{"compound": "SiH3CH3* dissociation into SiH2CH3* and H* on the Si-terminated (112) surface of tetragonal MoSi2 with 12.1 preadsorbed O atoms per nm²", "system": "slab area 1.24 × 10⁻¹⁴ cm² per cell", "method": "harmonic transition-state theory on rev-vdW-DF2", "remark": "this method missed its lab check on clean surfaces' barriers; the surface itself rearranges; the layer has a lower arrangement that the search missed; may include a further rebuilding of the surface", "log10(k1/s⁻¹), forward step, T = 200 °C": -1.7, "log10(k1/s⁻¹), forward step, T = 300 °C": 0.8, "log10(k1/s⁻¹), forward step, T = 400 °C": 2.6, "common logarithm of the rate constant of the back reaction in s⁻¹ per site, at 300 °C and unit coverages": 1.3}
{"compound": "O vacancy with added H near the amorphous Al2O3/amorphous SiO2 interface", "system": "z = 1.2 Å into amorphous Al2O3, with z = 0 at interface 2", "method": "r²SCAN", "remark": "one site in one model; shallow levels aren't counted; the passivant doesn't stay bonded at the defect; includes a wider rearrangement of the stack", "equilibrium charge state for EF = E_VBM of a-Al2O3 [e]": 3, "equilibrium defect charge in the n-type limit, EF = EC of amorphous Al2O3 [e]": -1}
{"compound": "Si(110) surface with every top-layer atom capped by a single H", "system": "one impact of a neutral 25 eV Ar atom, θi = 0°, b = 1.30 Å from H at +1.2 Å and 1.31 Å from Si at 0 Å relative to the top, T_slab = 0 K, depth positive below the host's top atom and negative above", "method": "r²SCAN molecular dynamics", "remark": "one trajectory, not a mean", "E_kin of the slab at 365.3 fs [eV]": 7.63, "E_kin of the slab at 406.2 fs [eV]": 6.83}
{"compound": "Co", "space_group": "P6_3/mmc", "system": "step edge parallel to [-12-10] (vicinal tilt toward (0001)) between (10-11) terraces, monolayer-high step on the unreconstructed (10-12) vicinal surface, 5.5 Å wide terraces with closely spaced top two planes, PBEsol minimum-energy edge termination with 7-fold coordinated Co as its least coordinated atom", "method": "GGA-PBEsol", "remark": "such dipoles came out smaller than the few measured ones", "electric dipole moment of one repeat length of step (positive for work function change ΔΦ < 0) [D]": 0.138}
{"compound": "H abstraction from adsorbed Mo((CH3)3CN)2(N(CH3)2)2, giving Mo((CH3)3CN)2(CH3NCH2)(N(CH3)2)* and H*, on Mo(321) at a CO precoverage of 5.4 nm⁻²", "system": "slab area 1.67 × 10⁻¹⁴ cm² per cell", "method": "harmonic transition-state theory on RPBE//rev-vdW-DF2", "remark": "the barrier may be far too high, as the path may not begin at the reactant's lowest pose; may be too fast, as any rise to the separated fragments isn't counted; the reactant is unbound in this method, so this means little", "log10(k1/s⁻¹), forward step, T = 200 °C": 0.6, "log10(k1/s⁻¹), forward step, T = 300 °C": 2.6, "log10(k1/s⁻¹), forward step, T = 400 °C": 4.0}
{"compound": "Cd1 S1", "space_group": "P6_3mc", "system": "wurtzite, (0001)[2-1-10] shear, all other stress components relaxed", "method": "RPBE", "true shear stress at a shear strain of 21% [GPa]": 2.68, "true shear stress at a shear strain of 24.5% [GPa]": 2.93, "true shear stress at a shear strain of 28% [GPa]": 3.08, "true shear stress at a shear strain of 31.5% [GPa]": 3.10, "true shear stress at a shear strain of 33.2% [GPa]": 3.05, "true shear stress at a shear strain of 35% [GPa]": 2.96}
{"compound": "extra lanthanum atom in compacted amorphous SiO2", "system": "q = +2 e, Fermi level in mid-gap, arithmetic mean over the global-minimum sites of the cells", "method": "HSE06 on r²SCAN geometries", "remark": "not checked against measurements; the glass is a bond-switching model", "solution energy relative to an isolated La atom [eV]": -4.94}
{"compound": "the aqueous oxidation of the Si-H bond of SiH3-H by ClO⁻", "system": "3 further explicit waters, etchant at 1 mol/L, multistep oxidation", "method": "r²SCAN-D4/SMD//B3LYP-D4", "remark": "this method missed its lab check; only the oxidant's O transfer was searched, and its Cl transfer may be much faster", "Gibbs free energy barrier at 25 °C (largest rise from the reactants or any preceding minimum) [kJ mol⁻¹]": 58.7, "log10 of the pseudo-first-order Eyring rate constant per bond in s⁻¹ at 25 °C and 1 mol/L etchant": 2.5}
{"compound": "theta-Al2O3", "system": "pair made of the Al vacancy and Hf on the Al site, charge -1, spin 1/2, on the Al site with 4 O at a mean 1.77 Å and the Al site with 6 O at a mean 1.93 Å, about Cs symmetry, nucleus: Al with 4 O at 1.75 to 1.80 Å, 3.13 Å from the atom with the most spin, mean of 2 alike", "method": "r²SCAN on HSE06 geometries", "quadrupole coupling constant CQ(²⁷Al) [MHz]": 5.44, "∫(ρ↑ − ρ↓) dV over the atom's Voronoi cell [electrons]": -0.001}
{"compound": "HfZrO4", "space_group": "Pc", "system": "Al on Zr's site next to W on Hf's site, polar orthorhombic phase, Hf and Zr in alternate (001) planes, charge -3, spin 1, about C1 symmetry, nucleus: O with 1 Hf at 2.03 Å, 1 Zr at 2.08 Å and 1 W at 2.10 Å, 2.1 Å from the atom with the most spin", "method": "r²SCAN on HSE06 geometries", "remark": "the sign means little, as η is near 1", "nuclear quadrupole coupling constant of ¹⁷O [MHz]": -2.39}
{"compound": "amorphous silicon oxycarbide with 9% C and no H (modelled as Si42C10O64)", "system": "reaction Si-C + HBr → Si-Br + H-C of one molecule with one Si-C bond, at one 1.88 Å bond picked for a low transition state, with the attacked Si bonded to 2 O and 2 C, and the leaving C to 4 Si at angles of 87°, 109° and 139° to the bond", "method": "transition-state theory on r²SCAN+rVV10", "remark": "not checked against measurements; the glass is a bond-switching model; rough, as the saddle's unstable mode wasn't resolved; no tunnelling or back reaction", "log10(A/s⁻¹) at 900 °C (ZPE term included in A)": 11.4}
{"compound": "β-Si3N4", "system": "pair made of a Si-on-N antisite defect and Al on the Si site, on N bonded to 3 Si at 1.73 Å on average, magnetization 0 μB per cell at charge 0 and 1 μB per cell at charge -1, not the lowest-energy form at charge -1", "method": "r²SCAN", "remark": "one charge is never the lowest (negative U); the pair isn't bound at some charges", "configuration coordinate displacement ΔQ for the 0/-1 transition [amu^½ Å]": 3.59, "largest atomic displacement between the 0 and -1 charge states [Å]": 0.58}